First-principles data

compound; symmetry; system; observed; method; remark; result
MoW3S5Se3; Pm; -; -; SevenNet-0 (machine-learned potential); doubtful: it includes the strain energy of another functional's geometry; formation energy -0.79 eV atom⁻¹
C40 TaSi2; P6422; (0001) surface, 10.9 Å film; -; PW91; doubtful: it includes the strain energy of another functional's geometry; E_surf 2.35 J/m²
Co2LaGe2(1 0 1) surface; I4/mmm; 3.8 Å film; -; GGA-PBE; -; density of states within about 0.2 eV of the Fermi energy 0.472 states/eV per atom
AlCoRhTi; P4mm; -; -; GGA-PBEsol; -; formation energy -0.74 eV atom⁻¹
RuHfPb2O6; P4/mmm; -; -; MACE-MPA-0 (machine-learned potential); -; "second-order elastic constant C44 60.65 GPa; ω_max(Γ) of the simulation cell 757.7 1/cm"
SnPtS4; P2/m; -; -; HSE06@PBE; -; calculated Eg 1.32 eV
tetragonal GeO2(1 0 0) surface; -; 6.6 Å film; bulk GeO2 (rutile, P42/mnm): band gap = 4.68 eV; GGA-PBEsol; -; calculated minimum direct band gap 2.440 eV
ZrMg4GeO8; I-4; -; -; GGA-PBEsol; -; low-frequency dielectric constant 9.0
ZrTiO4; C2/m; (110) surface, 11.0 Å film; -; HSE; -; ionization energy 8.07 eV
Zn4MgTe5; Cm; neutral Te vacancy defect (Vac_Te) (site 3 of 5), 30-atom cell; -; GGA-PBEsol; -; "calculated width of the largest electronic gap close to EF 1.246 eV; calculated highest occupied to lowest unoccupied eigenvalue gap 1.246 eV"
C; -; isolated sheet, under +3.2% of biaxial strain in its plane; -; GGA-PBEsol; -; "lattice parameter a 2.541 Å; distance between the outermost atomic planes 0.000 Å"
rock-salt MnO(0 0 1) surface; -; 8.7 Å film; -; GGA-PBEsol; not the ground state; "nearest-neighbor distance averaged over all atoms 2.171 Å; film thickness (nucleus to nucleus) 6.725 Å; minimum atomic pair distance r_min 2.171 Å"